HSE06 hybrid DFT run on monoclinic Mg6Te5Se (C2/m) finished: computed band gap = 1.18 eV
HSE06 hybrid DFT run on SrBi2O6 (P-31m) finished: computed band gap = 2.92 eV; vs experiment: optical gap 2.0 eV (diffuse reflectance)
HSE06 with spin-orbit coupling run on orthorhombic AlCdSbTe (Pca21) finished: computed band gap = 1.64 eV
r2SCANh run on orthorhombic NiTe2O5 (Pnma) finished: computed band gap = 3.75 eV
r2SCAN+rVV10 run on tetragonal InAuTe2 (I-42m) finished: computed band gap = 1.39 eV
HSE06 hybrid DFT run on triclinic Nb2Sr2O7 (P-1) finished: computed band gap = 5.00 eV; vs experiment: Nb2Sr2O7 (phase not stated): band gap 3.9 eV (indirect, with tail to 3.4 eV, photoelectrolysis quantum efficiency)
HSE06 hybrid DFT run on rhombohedral Pt3Ca2O8 (R-3m) finished: computed band gap = 2.92 eV
DD-RSH-CAM with spin-orbit coupling run on tetragonal Al2CuAgSe4 (I-42m) finished: computed band gap = 2.27 eV